First-principles data

Q: What does DFT (r2SCAN) give for Al-substituted Si₃Ge (P-4m2, 0.521% of Si atoms replaced, dopant density 1.9×10²⁰ cm⁻³) (ordered alloy, periodic neutral dopants, site beside 2 Si and 2 Ge, undoped r2SCAN lattice, site symmetry mm2) (remark: not checked against measurements; another form is close in energy, and other methods may prefer it)?
A: The lattice strain along c if the cell were freed is 0.040 %, the lattice strain perpendicular to c if the cell were freed is 0.026 %, the linear lattice strain per dopant density is 1.62 Å³ and the theoretical change in the band gap from the dopants' lattice strain alone is 0.001 eV.